When the gas-phase ion-pair formation e⁻ + StBu → (CH3)2CS⁺ + CH3⁻ + e⁻ (parent molecule: tert-butanethiyl radical) is calculated with B2GP-PLYP-D3(BJ)//ωB97X-D3(BJ) (remark: not checked against measurements), the thermodynamic threshold (T = 0 K) is 9.79 eV.

When F⁺ fragment ion production via e⁻ + WFCl<sub>2</sub> → WCl<sub>2</sub> + F⁺ + 2e⁻ in the gas phase is calculated with CCSD(T)//ωB97X-D3(BJ) (remark: not checked against measurements; a ground state's spin is unsure), the thermodynamic threshold (T = 0 K) is 23.01 eV.

When the gas-phase dissociative electron attachment e⁻ + ZrCl3(SMe) → ZrCl2(SMe)⁻ (rearranged) + Cl is calculated with CCSD(T)//ωB97X-D3(BJ) (remark: not checked against measurements; a ground state's spin is unsure), the thermodynamic threshold (T = 0 K) is 3.69 eV.

We ran ωB97M-V//ωB97X-D3(BJ) on the gas-phase ion-pair formation e⁻ + AuMe(PF3) → Au(PF3)⁺ + CH3⁻ + e⁻ (remark: not checked against measurements) and found that its thermodynamic threshold (T = 0 K) is 10.39 eV.